Pd5Ag3 (space group Cmmm), uniaxial strain ε = -0.8% along [010] | rMS-RPBEl | volume 16 Å³ per atom
KC2N2I (space group C2/m) | SCAN+rVV10 | volume 23 Å³ per atom
Hf4ZnSnO2 (space group P-6m2) | DFT (PBEsol) | volume 16 Å³ per atom
Ir5Al4Ge (space group P4/mmm) | r2SCAN meta-GGA | volume 14 Å³ per atom